- alpha-Al2O3, Ca substituting for Al, total spin moment of 2 μB in the +1 charge state and 1 μB in the 0 charge state: HSE06 hybrid DFT mass-weighted displacement ΔQ between charge states +1 and 0 1.63 amu^½ Å, largest single-atom relaxation between charge states +1 and 0 0.16 angstrom
- single Au atom on freestanding monolayer 1H-MoSe2 with one Mo and three adjacent Se atoms removed from the upper face, adsorption from the upper side, relaxed: r2SCAN+rVV10 (remark: this method missed its lab check) vertical displacement from the sheet midplane, upward positive 1.40 angstrom
- amorphous In-Ga-Zn oxide (In:Ga:Zn = 2:3:1), O atom (neighbours Ga at 1.84 Å (which has 4 O), Zn at 1.92 Å (4 O), Zn at 1.98 Å (4 O); 2.78 Å from the defect) at interstitial H (charge -1; as H on metal; nearest metals Zn at 1.6 Å, Ga at 2.6 Å, Ga at 2.7 Å, Ga at 3.1 Å and Ga at 3.1 Å): r2SCAN meta-GGA (remark: not checked against measurements; a learned potential made the glass; usually not the lowest form at this charge; without the cell's charged background, about 0.2 eV higher per unit of positive charge; with the core hole its sign may differ) initial-state contribution to the O 1s binding energy shift from the average over O atoms in the defect-free film -0.02 eV, initial-state oxygen 1s core-electron binding energy minus that of the same atom without the defect -0.64 eV
- Pd substituting for Mo in free-standing monolayer 2H-MoSe2: r2SCAN+rVV10 (remark: such values missed their lab check) trap level E_t − E_v (1-/2-) 2.02 eV, trap depth E_c − E_t (1-/2-) -0.45 eV, (-1/-2) charge transition level relative to the vacuum level -3.56 eV
- gas-phase reaction Ge2H6 → GeH(GeH3) + H2: transition-state theory on r2SCAN-D4//PBE0-D3(BJ) (remark: not checked against measurements) log10 of the first-order rate coefficient at the high-pressure limit, in s⁻¹, at 200 °C -5.2, log10 of the first-order rate coefficient at the high-pressure limit, in s⁻¹, at 300 °C -1.7, log10 of the first-order rate coefficient at the high-pressure limit, in s⁻¹, at 400 °C 0.7
- bare TiO2 anatase (101) surface, surface O atom (bonded to 2 Ti, and to Si of the adsorbate; 0.2 Å above the adsorbate-free surface's top heavy atom) beside the adsorbed product of the step SiMe3(NMe2) → SiMe3* + NMe2*, adsorption density 0.86 nm⁻²: r2SCAN ΔSCF on r2SCAN+rVV10 geometries (remark: its lab check passed, but had no case like this; the product may have lower forms) O 1s core-level binding energy (CLBE, from the surface's pre-adsorption vacuum level, aligned to one measured peak) 536.48 eV, ΔBE(O 1s) vs. the substrate peak 0.90 eV, initial-state contribution to the substrate-referenced oxygen 1s binding-energy shift 0.14 eV, final-state relaxation term in BE(O 1s) − BE(substrate O 1s) 0.76 eV
- bare TiN(100), butyltrihydroxysilane adsorbed, 1.16 nm² cell, gas at 10 Pa: transition-state theory on rev-vdW-DF2//r2SCAN+rVV10 (remark: not checked against measurements) log10 θ_eq of the intact molecule at 250 °C, neglecting reactions -1.3
- c-Si, C at an interstitial site, 1 × 10²⁰ cm⁻³ defects in the +1 charge state, 1 unpaired electron each, excluding scattering by free carriers: r2SCAN + T-matrix and Boltzmann transport (remark: this method missed its lab check on dopants that give free carriers; leaves out scattering by the defect's spin or reorientation) phonon thermal conductivity k_ph at 300 K for a Casimir length of 20 nm 13.6 W m-1 K-1, phonon thermal conductivity k_ph at 300 K for a Casimir length of 100 nm 26.0 W m-1 K-1, phonon thermal conductivity k_ph at 300 K for a Casimir length of 1000 nm 40.1 W m-1 K-1